| Formula | Space group | System | Method | Ni–Ni distance for the most elongated Ni–Ni neighbor pair under 11.4% shear strain [Å] |
|---|---|---|---|---|
| NiSi (nickel silicide) | Pnma | MnP-type structure, axes b < a < c, in shear on (101) along [010], other stresses relaxed | DFT (r2SCAN) | 2.921 |